{"formula": "Nd2InTe", "sg": "Cmcm", "xc": "r2SCAN meta-GGA", "bulk modulus [GPa]": 59}